1. Si: the Si(001) surface with 1 Ge, 4 O and 1 H added, and 1 Si removed, structure 6da6ae: r2SCAN energy from the start -1.58 eV